DFT results

Calculations on CdHgSe2 [I-42d] with TPSS (remark: doubtful: it includes the strain energy of another functional's geometry) yield a formation energy of -0.4 eV per atom.
With DFT (PBEsol), we obtain for Zn2Ni3CdMg2 [Immm, orthorhombic] a formation energy of -0.1 eV per atom.
Calculations on Ga2AlIn2P4As [Cm, monoclinic] with DFT (r2SCAN) yield a formation energy of -0.5 eV per atom.
Calculations on NaLi3Be2Te4 [Cm] with r2SCAN+rVV10 yield a formation energy of -0.8 eV per atom.